Calculated properties

| formula | system | functional | remark | result |
|---|---|---|---|---|
| polar orthorhombic (Pca21) ZrO2 with Ge on 3.12% of the cation sites and Sn on 3.12% of the cation sites | stress-free, one quasi-random Zr30GeSnO64 cell, uniform polarization reversal with oxygen crossing the cation planes, through Pbcm | r2SCAN+rVV10 | this method missed its lab check; real films switch at far lower fields | intrinsic E<sub>c</sub> from the steepest slope of the path (forward) 14.7 MV/cm; E<sub>c</sub> (intrinsic, max. path slope, backward) 14.6 MV/cm |
| amorphous InGaZnO<sub>4</sub> with a surface OH concentration of 6.9 per nm² | reaction O-H* + O-GaEt2* → (O)2GaEt* + C2H6 (later ligand exchange; following O-H* + GaEt3 → O-GaEt2* + C2H6; the grafted Ga is bonded to two O of the surface), 1.16 nm² cell | r2SCAN+rVV10 | this method missed its lab check on barriers; a higher saddle may lie on the way; a lower path may exist; one patch of a glass that a learned potential made | forward reaction barrier, E<sub>a</sub>,fwd 1.64 eV; barrier for the back reaction of the adsorbed products 0.76 eV |
| a-InZnO (In:Zn = 2:1) | Zn atom (neighbours O at 1.88, 1.91, 2.03 and 2.17 Å; nearest metal In at 3.05 Å; 3.6 Å from the defect) at an O vacancy (charge +2; the missing O was bonded to 3 In; nearest metals In at 2.1 Å, In at 2.5 Å, In at 2.8 Å, Zn at 3.0 Å and Zn at 3.3 Å) | DFT (r2SCAN) | not checked against measurements; a learned potential made the glass; includes a lasting rearrangement of the glass; without the cell's charged background, about 0.2 eV higher per unit of positive charge; with the core hole its sign may differ | Zn 1s binding energy shift in the initial-state approximation, relative to the Zn mean in the pristine film 0.04 eV; defect-induced initial-state shift in the Zn 1s binding energy of the same atom -0.31 eV |
| exchange reaction IrH(CO)<sub>4</sub>(g) + Zn(C<sub>2</sub>H<sub>5</sub>)<sub>2</sub>(g) → Ir(C<sub>2</sub>H<sub>5</sub>)(CO)<sub>4</sub>(g) + ZnH(C<sub>2</sub>H<sub>5</sub>)(g) | - | PBE0-D3(BJ) on a saddle from the learned potential OrbMol-v2 | not checked against measurements; DFT didn't confirm this saddle | electronic energy of the singlet transition state relative to the separated reactants 243.5 kJ/mol |
| Ta_2 cluster on monolayer MoSe<sub>2</sub> | lowest form found, unreacted with the surface | rev-vdW-DF2 | the same calculation in r2SCAN+rVV10 missed its lab check; rests on an intact structure that is metastable against reacting with the surface; the flat form isn't level | energy per atom to break the cluster up completely into isolated adatoms on the surface 1.32 eV; adatom detachment energy (one atom, final state an isolated adatom) 2.64 eV; E<sub>f</sub>/atom, referenced to the bulk metal 4.60 eV; mean adsorption energy per atom relative to free atoms (positive = exothermic) 3.65 eV |
| gaseous MoCl5(OSiMe3) | name: pentachloro(trimethylsiloxo)molybdenum | binary-encounter-Bethe (BEB) theory on G0W0 levels//ωB97X-D3(BJ) | not checked against measurements | Maxwell-averaged electron ionisation rate coefficient ⟨σv⟩ at T<sub>e</sub> = 2 eV 7.8e-16 m³/s; Maxwell-averaged electron ionisation rate coefficient ⟨σv⟩ at T<sub>e</sub> = 3 eV 7.2e-15 m³/s; Maxwell-averaged electron ionisation rate coefficient ⟨σv⟩ at T<sub>e</sub> = 5 eV 5e-14 m³/s; Maxwell-averaged electron ionisation rate coefficient ⟨σv⟩ at T<sub>e</sub> = 10 eV 2.6e-13 m³/s |
| Cl substituting for N at the Σ5 (210)[001] symmetric tilt grain boundary in rock-salt TiN | one solute atom per 0.80 nm² | DFT (r2SCAN) | not checked against measurements; may not be fully relaxed | change in ideal work of separation per segregant atom, Rice-Wang thermodynamic model, segregant at its most favourable site on either fracture surface (negative if embrittling) -2.35 eV; ΔW<sub>sep</sub> (solute at its lowest-energy fracture-surface site) -0.47 J/m^2; ΔE<sub>seg</sub>,surf vs substitutional site in bulk TiN, most stable site on either fracture surface, negative if bound -5.06 eV |
| clean (110) surface of molybdenum | band of the rock of CH3 bonded to Mo and Si (the 2nd highest in wavenumber of 3 such; 2 modes per cell) at the reacting site after the step SiMe3(NMe2) → SiMe3* + NMe2*, 1.1 nm² cell | r2SCAN+rVV10 | such values missed their lab check in r2SCAN+rVV10; the product may have lower forms | intensity-weighted centroid of the harmonic frequencies 756 1/cm; ν̃_harm with H replaced by ²H 593 1/cm |